Calculated properties

- a single O adatom on Cu(110): transition-state theory on PBEsol with r2SCAN+rVV10's prefactor (remark: the same calculation in r2SCAN+rVV10 missed its lab check on barriers) single-path hopping rate in the most favorable direction at 25 °C 5.6e+09 s⁻¹, single-path hopping rate in the most favorable direction at 100 °C 1.9e+10 s⁻¹, single-path hopping rate in the most favorable direction at 250 °C 7.5e+10 s⁻¹